DFT results

vdW-DF3-opt1 run on CuC2N3 (Cmcm, #63), (001)-plane biaxial strain: +2% (remark: doubtful: it relaxed to a cell whose proportions differ from the given one's by over 8%) finished: calculated direct gap E_g,dir = 2.274 eV
rVV10 run on AlGaTe2 (P-6m2, #187) finished: bulk elastic modulus = 26 GPa
mBEEF run on ZnBeCd2S3Se (Pm, #6) finished: ΔE_f = -0.78 eV atom⁻¹
r2SCAN meta-GGA run on In2Te (C2/m, #12), -4.5% biaxial strain in (001), no Poisson relaxation finished: density of states within about 0.2 eV of the Fermi energy = 0.316 states/eV per atom
HSE06 hybrid DFT run on chalcopyrite SnZnN2 (I-42d, #122), +1% biaxial strain in (001), no Poisson relaxation finished: calculated electronic band gap = 1.16 eV
LAK run on Ni3Ta (Pm-3n, #223) finished: calculated electronic band gap = 0.00 eV
r2SCAN meta-GGA run on Al3PSb2 (I-4m2, #119), pressure: 3 GPa finished: calculated electronic band gap = 1.17 eV
r2SCAN+rVV10 run on Nb2LuLaO8 (I-4, #82) (remark: doubtful) finished: electron effective mass = 8.96 m₀
AM05 run on MgCu2Ga (P4/mmm), +3.6% shear strain between [100] and [001] finished: lowest ω_opt(Γ) (< 0 if imaginary) = 87.55 cm-1
HSE06 hybrid DFT run on Rb3SeF (Pm-3m) finished: ΔE_f = -1.76 eV atom⁻¹
LAK run on PbZrO3 (R-3c), on the lattice of BaZrO3 finished: calculated electronic band gap = 3.34 eV
r2SCAN meta-GGA run on AuCuF6 (R-3), +1.5% shear strain between [0001] and [11-20] finished: lowest ω_opt(Γ) (< 0 if imaginary) = 73.95 cm-1